DFT (r2SCAN) gives ScWB4 [Pbam] a theoretical density of 7.62 g cm⁻³, a formation energy ΔE$_{cp}$ relative to the most competing phases of 116 meV atom⁻¹ and an atomisation energy per atom of 6.73 eV per atom.
r2SCAN+U gives Cu$_{2}$SrO$_{4}$ [Fmmm, orthorhombic] a shear modulus of 33 GPa and a Young's modulus (Y) of 87 GPa.
DFT (r2SCAN) predicts that Cu3ZnRe6AsTe3S7 [R3c] has a B$_{0}$ of 43 GPa.
DFT (r2SCAN) gives WLu$_{2}$O$_{6}$ [P2/c, monoclinic] a shear modulus of 85 GPa and a Young's modulus (Y) of 221 GPa.
DFT (r2SCAN) predicts that NaGaTe2 [Pna21] has a magnetization M of 0.00 μ_B/atom.
time-dependent r2SCAN predicts that Al$_{5}$Co$_{6}$Si [Cmmm, orthorhombic] has a TDDFT principal electron energy-loss peak position of 21.8 eV.
DFT (r2SCAN) predicts that Ta6Nb4O7 [P4/mmm] has a shear modulus of 111 GPa and a Young's modulus (Y) of 292 GPa.
hybrid DFT (HSE06) gives MgK$_{2}$Te$_{2}$ [Ibam, orthorhombic] a calculated smallest direct gap of 3.41 eV.
strained cells' levels (r2SCAN, without spin-orbit coupling) predicts that TiCu$_{2}$Te$_{3}$ [Pmmn, orthorhombic] (temperature: 600, bands: hse06, carriers: holes, doping: 19) has a hole deformation potential Ξ$_{h}$ of 2.2 eV.
r2SCAN+rVV10 gives AgTa$_{2}$B$_{3}$ [Pmmn, orthorhombic] a theoretical density of 12.52 g cm⁻³, a formation energy ΔE$_{cp}$ relative to the most competing phases of 89 meV atom⁻¹, an atomisation energy per atom of 7.05 eV per atom and a density of states at the Fermi energy of 0.28 per eV per atom.
DFT (r2SCAN) predicts that Be$_{2}$Si [Fm$\bar{3}$m, cubic] has a current spin polarization P (majority minus minority) of 0.00 %, a smallest principal value of the plasma frequency tensor of 3.18 eV, a maximum directional plasma frequency ω$_{p}$,max of 3.18 eV, a resistivity × mean free path (ρλ) of 32.9 10⁻¹⁶ Ω m², a ρ$_{0λ}$ along the optimal transport axis of 32.9 10⁻¹⁶ Ω m² and a (ρλ)_max (worst axis) of 32.9 10⁻¹⁶ Ω m².
r2SCAN+rVV10 predicts that CuPrBaS$_{3}$ [Pnma, orthorhombic] (remark: 4f moments left out) has a magnetization M of 0.00 μ_B/atom.
r2SCAN+rVV10 predicts that the MgLaSb$_{2}$(001) surface [Pbcm, orthorhombic] has an E$_{surf}$ of 0.76 J/m^2.
r2SCAN+rVV10 predicts that HgAl2SiAs4 [I-42m] (temperature: 300, grain: 50) has a κ$_{L}$ along c at 300 K (r2SCAN-BTE) of 7.23 W/(m·K) and a lattice thermal conductivity relative to bulk for a grain size of 50 nm at 300 K (dispersion-corrected r2SCAN) of 40 %.
Boltzmann equation in PET-MAD, on a structure that the potential relaxed and DFT didn't predicts that HfPt$_{2}$S$_{6}$ [P$\bar{3}$1m, trigonal] (temperature: 300) has a phonon ⟨Γ/ω⟩ at 300 K (MLIP, BTE) of 10.90 %.
DFT (r2SCAN) predicts that the AlC$_{2}$P(110) surface [I$\bar{4}$2d, tetragonal] has an E$_{surf}$ of 2.74 J/m^2.
DFT (PBEsol) predicts that rocksalt ScS has an electron-phonon-coupling-weighted log-average phonon energy of 18.1 meV, a London penetration depth λ$_{L}$ in the clean limit of 38 nm, an intrinsic coherence length ξ$_{0}$ of 100 nm, a superconducting gap anisotropy on the Fermi surface of 57 % and a λ$_{ep}$⟨(ħω)²⟩ of 329 meV².
DFT (r2SCAN) gives Ca$_{3}$N [R$\bar{3}$c, rhombohedral] a B$_{0}$ of 27 GPa.
anisotropic Eliashberg theory in r2SCAN gives V3N [C2221] (spin-orbit: if heavy) a T$_{c}$ (anisotropic Eliashberg, r2SCAN, any SOC correction included) of 1.3 K.
r2SCAN+rVV10 predicts that NaGeTe$_{2}$ [P2/c, monoclinic] has an enthalpy of formation of -0.49 eV per atom.
hybrid DFT (HSE06) gives GaCrB$_{2}$O$_{6}$ [R$\bar{3}$, rhombohedral] a calculated electronic band gap of 5.08 eV.
hybrid DFT (HSE06) gives TiCu$_{3}$NaSe$_{4}$ [Cm, monoclinic] a cell volume per atom of 21.8 Å^3/atom.
DFT (r2SCAN) gives Ga$_{5}$PtCo$_{4}$ [P4/mmm, tetragonal] a magnetization M of 0.00 μ_B/atom.
DFT (PBEsol) gives MoScBC [Cmcm, orthorhombic] a cell volume per atom of 11.2 Å^3/atom.